Calculated properties

Ni₂Al₃ in P3̄m1, point defect Fᵢ by r2SCAN (remark: not checked against measurements) => defect formation energy relative to the lowest-energy F site at the Ni-rich limit where a native defect becomes spontaneous 0.73 eV, defect formation energy relative to the lowest-energy F site at the Al-rich limit where a native defect becomes spontaneous 1.71 eV, relative formation energy of F (most stable site = 0) at chemical potentials midway between the two limits 1.22 eV